a-InGaZnO (In:Ga:Zn = 1:1:4), O atom (neighbours Ga at 1.87 Å (which has 4 O), Zn at 1.94 Å (4 O), In at 2.13 Å (5 O); 2.86 Å from the defect) at an O vacancy (charge +2; the missing O was bonded to 1 In and 2 Zn; nearest metals Zn at 1.9 Å, Zn at 2.2 Å, Zn at 2.6 Å, In at 3.0 Å and In at 3.4 Å), broadening of 1 eV, energy axis shifted so the ZnO peak matches experiment
functional: r2SCAN with a full core hole
remark: not checked against measurements; a learned potential made the glass
peak cross-section of the O K-edge absorption (1st of 3 peaks): 1.00 Mb
peak cross-section of the O K-edge absorption (2nd of 3 peaks): 0.80 Mb
peak cross-section of the O K-edge absorption (3rd of 3 peaks): 0.47 Mb

amorphous oxide of In and Ga in the atomic ratio 2:1, mean spectrum of 8 random O atoms, melt-quench model no. 5, without defects, 1 eV smearing, energy calibration from the experimental ZnO peak position
functional: r2SCAN with half a core hole
remark: not checked against measurements; a learned potential made the glass
peak cross-section of the O K-edge absorption (1st of 2 peaks): 1.02 Mb
peak cross-section of the O K-edge absorption (2nd of 2 peaks): 0.85 Mb

underdense amorphous InGaZnO4 of density 5.24 g/cm³, O atom (neighbours Zn at 1.84 Å (which has 3 O), Ga at 1.85 Å (4 O), Zn at 1.89 Å (3 O); 2.8 Å from the defect) at an O vacancy (charge +2; the missing O was bonded to 1 In and 3 Zn; nearest metals In at 2.2 Å, Zn at 2.3 Å, Zn at 2.4 Å, Zn at 2.5 Å and Ga at 3.6 Å), broadening of 1 eV, energy axis shifted so the ZnO peak matches experiment
functional: r2SCAN with half a core hole
remark: not checked against measurements; a learned potential made the glass; includes a lasting rearrangement of the glass
peak cross-section of the O K-edge absorption (1st of 3 peaks): 1.17 Mb
peak cross-section of the O K-edge absorption (2nd of 3 peaks): 0.75 Mb
peak cross-section of the O K-edge absorption (3rd of 3 peaks): 0.66 Mb

amorphous oxide of In and Ga in the atomic ratio 1:5, O atom (neighbours Ga at 1.86 Å (which has 4 O), Ga at 1.87 Å (4 O), Ga at 2.13 Å (5 O)), melt-quench model no. 3, without defects, 1 eV smearing, energy calibration from the experimental ZnO peak position
functional: r2SCAN with half a core hole
remark: not checked against measurements; a learned potential made the glass
peak cross-section of the O K-edge absorption (1st of 4 peaks): 1.05 Mb
peak cross-section of the O K-edge absorption (2nd of 4 peaks): 0.96 Mb
peak cross-section of the O K-edge absorption (3rd of 4 peaks): 0.94 Mb
peak cross-section of the O K-edge absorption (4th of 4 peaks): 0.97 Mb

a-InGaZnO (In:Ga:Zn = 2:1:2), O atom (neighbours Ga at 1.83 Å (which has 4 O), Zn at 1.97 Å (3 O), In at 2.13 Å (4 O); 2.75 Å from the defect) at an O vacancy (charge 0; the missing O was bonded to 2 In and 1 Zn; nearest metals In at 1.7 Å, In at 1.9 Å, Zn at 2.0 Å, Zn at 2.9 Å and Ga at 3.6 Å), broadening of 1 eV, energy axis shifted so the ZnO peak matches experiment
functional: r2SCAN with half a core hole
remark: not checked against measurements; a learned potential made the glass
peak cross-section of the O K-edge absorption (1st of 2 peaks): 1.48 Mb
peak cross-section of the O K-edge absorption (2nd of 2 peaks): 0.41 Mb

amorphous oxide of In and Zn in the atomic ratio 1:5, mean spectrum of 8 random O atoms, melt-quench model no. 5, without defects, 1 eV smearing, energy calibration from the experimental ZnO peak position
functional: LAK with a full core hole on r2SCAN geometries
remark: not checked against measurements; a learned potential made the glass
peak cross-section of the O K-edge absorption (1st of 2 peaks): 0.92 Mb
peak cross-section of the O K-edge absorption (2nd of 2 peaks): 0.88 Mb

amorphous In-Ga-Zn oxide (In:Ga:Zn = 5:1:6), O atom (neighbours In at 2.09 Å (which has 5 O), Zn at 2.15 Å (4 O), Zn at 2.16 Å (5 O), In at 2.26 Å (6 O)), defect-free, quenched sample 5, 1 eV broadening, energy scale calibrated to ZnO's measured peak
functional: LAK with a full core hole on r2SCAN geometries
remark: not checked against measurements; a learned potential made the glass
peak cross-section of the O K-edge absorption (1st of 4 peaks): 0.98 Mb
peak cross-section of the O K-edge absorption (2nd of 4 peaks): 0.68 Mb
peak cross-section of the O K-edge absorption (3rd of 4 peaks): 0.63 Mb
peak cross-section of the O K-edge absorption (4th of 4 peaks): 0.42 Mb

amorphous oxide of Ga and Zn in the atomic ratio 1:5, O atom (neighbours Zn at 1.84 Å (which has 4 O), Zn at 1.92 Å (4 O), Zn at 1.92 Å (4 O)), melt-quench model no. 4, without defects, 1 eV smearing, energy calibration from the experimental ZnO peak position
functional: r2SCAN with half a core hole
remark: not checked against measurements; a learned potential made the glass
peak cross-section of the O K-edge absorption (1st of 5 peaks): 0.85 Mb
peak cross-section of the O K-edge absorption (2nd of 5 peaks): 0.99 Mb
peak cross-section of the O K-edge absorption (3rd of 5 peaks): 1.01 Mb
peak cross-section of the O K-edge absorption (4th of 5 peaks): 0.63 Mb
peak cross-section of the O K-edge absorption (5th of 5 peaks): 0.50 Mb

a-InGaZnO (In:Ga:Zn = 1:1:2), O atom (neighbours Ga at 1.91 Å (which has 4 O), Zn at 1.94 Å (4 O), Zn at 1.99 Å (3 O), Zn at 2.13 Å (4 O); 2.28 Å from the defect) at an O vacancy (charge +2; the missing O was bonded to 1 Ga and 3 Zn; nearest metals Zn at 2.2 Å, Zn at 2.3 Å, Zn at 2.3 Å, Ga at 2.7 Å and Zn at 3.2 Å), broadening of 1 eV, energy axis shifted so the ZnO peak matches experiment
functional: LAK with a full core hole on r2SCAN geometries
remark: not checked against measurements; a learned potential made the glass
peak cross-section of the O K-edge absorption (1st of 2 peaks): 1.00 Mb
peak cross-section of the O K-edge absorption (2nd of 2 peaks): 0.54 Mb

amorphous oxide of In and Zn in the atomic ratio 5:1, O atom (neighbours In at 2.05 Å (which has 5 O), In at 2.08 Å (5 O), In at 2.09 Å (5 O)), melt-quench model no. 4, without defects, 1 eV smearing, energy calibration from the experimental ZnO peak position
functional: r2SCAN with half a core hole
remark: not checked against measurements; a learned potential made the glass
peak cross-section of the O K-edge absorption (1st of 3 peaks): 0.95 Mb
peak cross-section of the O K-edge absorption (2nd of 3 peaks): 1.13 Mb
peak cross-section of the O K-edge absorption (3rd of 3 peaks): 0.41 Mb

amorphous Ga-Zn oxide (Ga:Zn = 2:1), O atom (neighbours Ga at 1.81 Å (which has 4 O), Zn at 1.93 Å (4 O), Zn at 2.01 Å (4 O)), defect-free, quenched sample 4, 1 eV broadening, energy scale calibrated to ZnO's measured peak
functional: LAK with a full core hole on r2SCAN geometries
remark: not checked against measurements; a learned potential made the glass
peak cross-section of the O K-edge absorption (1st of 2 peaks): 0.94 Mb
peak cross-section of the O K-edge absorption (2nd of 2 peaks): 0.91 Mb

amorphous In-Zn oxide (In:Zn = 2:1), O atom (neighbours In at 2.12 Å (which has 5 O), In at 2.13 Å (5 O), In at 2.42 Å (5 O), In at 2.49 Å (6 O); 2.44 Å from the defect) at an O vacancy (charge +2; the missing O was bonded to 4 In; nearest metals In at 2.4 Å, In at 2.4 Å, In at 2.7 Å, In at 2.9 Å and Zn at 3.6 Å), 1 eV broadening, energy scale calibrated to ZnO's measured peak
functional: LAK with a full core hole on r2SCAN geometries
remark: not checked against measurements; a learned potential made the glass
peak cross-section of the O K-edge absorption (1st of 3 peaks): 0.91 Mb
peak cross-section of the O K-edge absorption (2nd of 3 peaks): 0.69 Mb
peak cross-section of the O K-edge absorption (3rd of 3 peaks): 0.35 Mb

a-InGaZnO (In:Ga:Zn = 3:2:1), O atom (neighbours Ga at 1.88 Å (which has 4 O), Ga at 1.93 Å (4 O), In at 2.13 Å (6 O); 1.45 Å from the defect) at an O vacancy (charge +2; the missing O was bonded to 1 In and 2 Ga; nearest metals Ga at 1.7 Å, In at 2.3 Å, Ga at 2.9 Å, Ga at 3.0 Å and In at 3.5 Å), broadening of 1 eV, energy axis shifted so the ZnO peak matches experiment
functional: LAK with a full core hole on r2SCAN geometries
remark: not checked against measurements; a learned potential made the glass
peak cross-section of the O K-edge absorption (1st of 3 peaks): 1.26 Mb
peak cross-section of the O K-edge absorption (2nd of 3 peaks): 0.84 Mb
peak cross-section of the O K-edge absorption (3rd of 3 peaks): 0.32 Mb

amorphous In-Ga oxide (In:Ga = 1:1), O atom (neighbours Ga at 1.93 Å (which has 5 O), In at 2.05 Å (5 O), In at 2.17 Å (6 O)), defect-free, quenched sample 7, 1 eV broadening, energy scale calibrated to ZnO's measured peak
functional: LAK with a full core hole on r2SCAN geometries
remark: not checked against measurements; a learned potential made the glass
peak cross-section of the O K-edge absorption (1st of 3 peaks): 0.82 Mb
peak cross-section of the O K-edge absorption (2nd of 3 peaks): 0.84 Mb
peak cross-section of the O K-edge absorption (3rd of 3 peaks): 0.32 Mb

amorphous oxide of Ga and Zn in the atomic ratio 5:1, O atom (neighbours Ga at 1.84 Å (which has 4 O), Ga at 1.87 Å (4 O), Ga at 1.93 Å (5 O)), melt-quench model no. 2, without defects, 1 eV smearing, energy calibration from the experimental ZnO peak position
functional: LAK with a full core hole on r2SCAN geometries
remark: not checked against measurements; a learned potential made the glass
peak cross-section of the O K-edge absorption (1st of 3 peaks): 1.09 Mb
peak cross-section of the O K-edge absorption (2nd of 3 peaks): 0.78 Mb
peak cross-section of the O K-edge absorption (3rd of 3 peaks): 0.43 Mb

a-InGaZnO (In:Ga:Zn = 4:2:3), O atom (neighbours Ga at 1.92 Å (which has 4 O), In at 2.03 Å (4 O), In at 2.11 Å (5 O), Zn at 2.38 Å (5 O)), melt-quench model no. 6, without defects, 1 eV smearing, energy calibration from the experimental ZnO peak position
functional: r2SCAN with a full core hole
remark: not checked against measurements; a learned potential made the glass
peak cross-section of the O K-edge absorption (1st of 2 peaks): 0.73 Mb
peak cross-section of the O K-edge absorption (2nd of 2 peaks): 0.94 Mb

amorphous In-Zn oxide (In:Zn = 1:3), O atom (neighbours Zn at 1.85 Å (which has 3 O), Zn at 1.89 Å (4 O), Zn at 1.89 Å (4 O); 3.74 Å from the defect) at an O vacancy (charge 0; the missing O was bonded to 1 In and 3 Zn; nearest metals Zn at 1.8 Å, Zn at 1.9 Å, In at 2.2 Å, Zn at 2.8 Å and Zn at 3.4 Å), 1 eV broadening, energy scale calibrated to ZnO's measured peak
functional: r2SCAN with a full core hole
remark: not checked against measurements; a learned potential made the glass
peak cross-section of the O K-edge absorption (1st of 4 peaks): 0.96 Mb
peak cross-section of the O K-edge absorption (2nd of 4 peaks): 0.91 Mb
peak cross-section of the O K-edge absorption (3rd of 4 peaks): 0.49 Mb
peak cross-section of the O K-edge absorption (4th of 4 peaks): 0.41 Mb

amorphous In-Ga oxide (In:Ga = 1:2), O atom (neighbours Ga at 1.83 Å (which has 4 O), Ga at 1.93 Å (4 O), Ga at 1.94 Å (5 O)), defect-free, quenched sample 6, 1 eV broadening, energy scale calibrated to ZnO's measured peak
functional: r2SCAN with a full core hole
remark: not checked against measurements; a learned potential made the glass
peak cross-section of the O K-edge absorption (1st of 3 peaks): 1.27 Mb
peak cross-section of the O K-edge absorption (2nd of 3 peaks): 0.93 Mb
peak cross-section of the O K-edge absorption (3rd of 3 peaks): 0.33 Mb

amorphous In-Ga-Zn oxide (In:Ga:Zn = 4:1:1), O atom (neighbours Ga at 1.83 Å (which has 4 O), Zn at 2.02 Å (4 O), In at 2.09 Å (5 O); 2.58 Å from the defect) at an O vacancy (charge +2; the missing O was bonded to 2 In, 1 Ga and 1 Zn; nearest metals Zn at 2.2 Å, Ga at 2.3 Å, In at 2.5 Å, In at 2.5 Å and Ga at 3.2 Å), 1 eV broadening, energy scale calibrated to ZnO's measured peak
functional: r2SCAN with a full core hole
remark: not checked against measurements; a learned potential made the glass; includes a lasting rearrangement of the glass
peak cross-section of the O K-edge absorption (1st of 2 peaks): 1.05 Mb
peak cross-section of the O K-edge absorption (2nd of 2 peaks): 0.40 Mb

a-InGaZnO (In:Ga:Zn = 1:4:1), O atom (neighbours Ga at 1.89 Å (which has 4 O), Ga at 1.93 Å (4 O), Ga at 1.93 Å (4 O)), melt-quench model no. 1, without defects, 1 eV smearing, energy calibration from the experimental ZnO peak position
functional: LAK with a full core hole on r2SCAN geometries
remark: not checked against measurements; a learned potential made the glass
peak cross-section of the O K-edge absorption (the only peak): 1.38 Mb

amorphous oxide of Ga and Zn in the atomic ratio 1:1, O atom (neighbours Ga at 1.83 Å (which has 4 O), Ga at 1.84 Å (4 O), Zn at 1.95 Å (4 O), Zn at 2.33 Å (5 O)), melt-quench model no. 6, without defects, 1 eV smearing, energy calibration from the experimental ZnO peak position
functional: r2SCAN with a full core hole
remark: not checked against measurements; a learned potential made the glass
peak cross-section of the O K-edge absorption (1st of 3 peaks): 0.98 Mb
peak cross-section of the O K-edge absorption (2nd of 3 peaks): 1.09 Mb
peak cross-section of the O K-edge absorption (3rd of 3 peaks): 0.62 Mb

amorphous In-Ga-Zn oxide (In:Ga:Zn = 1:2:1), O atom (neighbours Ga at 1.84 Å (which has 4 O), Ga at 1.88 Å (5 O), Zn at 2.03 Å (4 O)), defect-free, quenched sample 5, 1 eV broadening, energy scale calibrated to ZnO's measured peak
functional: LAK with a full core hole on r2SCAN geometries
remark: not checked against measurements; a learned potential made the glass
peak cross-section of the O K-edge absorption (1st of 2 peaks): 1.33 Mb
peak cross-section of the O K-edge absorption (2nd of 2 peaks): 0.33 Mb

amorphous In-Ga-Zn oxide (In:Ga:Zn = 2:1:3), O atom (of a hydroxyl; neighbours Zn at 1.99 Å (which has 4 O), Zn at 2.13 Å (4 O), Zn at 2.16 Å (5 O); H at 0.987 Å; 0.99 Å from the defect) at interstitial H (charge +1; as a hydroxyl; nearest metals Zn at 2.3 Å, Zn at 2.5 Å, Zn at 2.5 Å, Zn at 2.6 Å and Ga at 2.8 Å), 1 eV broadening, energy scale calibrated to ZnO's measured peak
functional: r2SCAN with a full core hole
remark: not checked against measurements; a learned potential made the glass
peak cross-section of the O K-edge absorption (1st of 2 peaks): 1.28 Mb
peak cross-section of the O K-edge absorption (2nd of 2 peaks): 1.22 Mb

a-InGaZnO (In:Ga:Zn = 1:3:6), O atom (neighbours Ga at 1.89 Å (which has 4 O), Zn at 2.00 Å (4 O), In at 2.15 Å (5 O), Zn at 2.16 Å (3 O); 2.4 Å from the defect) at an O vacancy (charge 0; the missing O was bonded to 1 Ga and 3 Zn; nearest metals Zn at 1.5 Å, Ga at 2.2 Å, Zn at 2.4 Å, Zn at 2.6 Å and Ga at 3.1 Å), broadening of 1 eV, energy axis shifted so the ZnO peak matches experiment
functional: LAK with a full core hole on r2SCAN geometries
remark: not checked against measurements; a learned potential made the glass; it may ionize in a larger cell
peak cross-section of the O K-edge absorption (1st of 2 peaks): 1.08 Mb
peak cross-section of the O K-edge absorption (2nd of 2 peaks): 0.48 Mb

amorphous-phase In2O3, O atom (neighbours In at 2.10 Å (which has 5 O), In at 2.26 Å (6 O), In at 2.27 Å (6 O), In at 2.35 Å (6 O)), melt-quench model no. 7, without defects, 1 eV smearing, energy calibration from the experimental ZnO peak position
functional: LAK with a full core hole on r2SCAN geometries
remark: not checked against measurements; a learned potential made the glass
peak cross-section of the O K-edge absorption (1st of 2 peaks): 1.14 Mb
peak cross-section of the O K-edge absorption (2nd of 2 peaks): 0.81 Mb

a-InGaZnO (In:Ga:Zn = 1:3:2), O atom (neighbours Ga at 1.80 Å (which has 4 O), Zn at 1.94 Å (4 O), Zn at 1.98 Å (4 O)), melt-quench model no. 8, without defects, 1 eV smearing, energy calibration from the experimental ZnO peak position
functional: r2SCAN with a full core hole
remark: not checked against measurements; a learned potential made the glass
peak cross-section of the O K-edge absorption (1st of 2 peaks): 1.09 Mb
peak cross-section of the O K-edge absorption (2nd of 2 peaks): 0.37 Mb

amorphous Ga-Zn oxide (Ga:Zn = 1:2), O atom (neighbours Ga at 1.89 Å (which has 3 O), Ga at 1.89 Å (5 O), Zn at 1.96 Å (4 O); 3.18 Å from the defect) at an O vacancy (charge 0; the missing O was bonded to 2 Ga and 1 Zn; nearest metals Zn at 1.5 Å, Ga at 1.9 Å, Ga at 2.4 Å, Ga at 2.9 Å and Zn at 3.2 Å), 1 eV broadening, energy scale calibrated to ZnO's measured peak
functional: LAK with a full core hole on r2SCAN geometries
remark: not checked against measurements; a learned potential made the glass; includes a lasting rearrangement of the glass
peak cross-section of the O K-edge absorption (1st of 3 peaks): 0.99 Mb
peak cross-section of the O K-edge absorption (2nd of 3 peaks): 0.96 Mb
peak cross-section of the O K-edge absorption (3rd of 3 peaks): 0.43 Mb

amorphous In-Ga-Zn oxide (In:Ga:Zn = 2:1:1), O atom (neighbours In at 2.07 Å (which has 5 O), In at 2.23 Å (6 O), In at 2.27 Å (6 O), In at 2.39 Å (5 O); 2.26 Å from the defect) at an O vacancy (charge +2; the missing O was bonded to 3 In and 1 Ga; nearest metals In at 2.2 Å, In at 2.3 Å, Ga at 2.4 Å, In at 2.5 Å and In at 3.3 Å), 1 eV broadening, energy scale calibrated to ZnO's measured peak
functional: r2SCAN with half a core hole
remark: not checked against measurements; a learned potential made the glass
peak cross-section of the O K-edge absorption (1st of 2 peaks): 1.36 Mb
peak cross-section of the O K-edge absorption (2nd of 2 peaks): 0.79 Mb

amorphous Ga2O3, O atom (neighbours Ga at 1.83 Å (which has 4 O), Ga at 1.94 Å (5 O), Ga at 2.09 Å (5 O); 1.63 Å from the defect) at an O vacancy (charge +2; the missing O was bonded to 3 Ga; nearest metals Ga at 1.9 Å, Ga at 1.9 Å, Ga at 2.0 Å, Ga at 3.1 Å and Ga at 3.2 Å), 1 eV broadening, energy scale calibrated to ZnO's measured peak
functional: LAK with a full core hole on r2SCAN geometries
remark: not checked against measurements; a learned potential made the glass
peak cross-section of the O K-edge absorption (1st of 3 peaks): 1.57 Mb
peak cross-section of the O K-edge absorption (2nd of 3 peaks): 0.73 Mb
peak cross-section of the O K-edge absorption (3rd of 3 peaks): 0.41 Mb

amorphous oxide of In and Zn in the atomic ratio 1:2, O atom (neighbours Zn at 1.92 Å (which has 4 O), Zn at 1.98 Å (4 O), Zn at 1.98 Å (4 O), Zn at 1.99 Å (4 O)), lower-energy rearrangement of defect-free quenched sample 7, with a broadening of 1 eV, photon energies calibrated to the peak measured for ZnO
functional: LAK with a full core hole on r2SCAN geometries
remark: not checked against measurements; a learned potential made the glass
peak cross-section of the O K-edge absorption (1st of 4 peaks): 1.31 Mb
peak cross-section of the O K-edge absorption (2nd of 4 peaks): 0.62 Mb
peak cross-section of the O K-edge absorption (3rd of 4 peaks): 0.54 Mb
peak cross-section of the O K-edge absorption (4th of 4 peaks): 0.46 Mb

a-InGaZnO (In:Ga:Zn = 2:3:1), O atom (neighbours Ga at 1.83 Å (which has 4 O), Ga at 1.88 Å (4 O), In at 2.12 Å (5 O)), melt-quench model no. 7, without defects, 1 eV smearing, energy calibration from the experimental ZnO peak position
functional: r2SCAN with half a core hole
remark: not checked against measurements; a learned potential made the glass
peak cross-section of the O K-edge absorption (1st of 2 peaks): 0.93 Mb
peak cross-section of the O K-edge absorption (2nd of 2 peaks): 1.59 Mb

amorphous In-Ga-Zn oxide (In:Ga:Zn = 5:1:3), O atom (neighbours Zn at 2.02 Å (which has 5 O), In at 2.03 Å (5 O), In at 2.05 Å (6 O)), defect-free, quenched sample 5, 1 eV broadening, energy scale calibrated to ZnO's measured peak
functional: r2SCAN with half a core hole
remark: not checked against measurements; a learned potential made the glass
peak cross-section of the O K-edge absorption (1st of 3 peaks): 1.02 Mb
peak cross-section of the O K-edge absorption (2nd of 3 peaks): 0.97 Mb
peak cross-section of the O K-edge absorption (3rd of 3 peaks): 0.72 Mb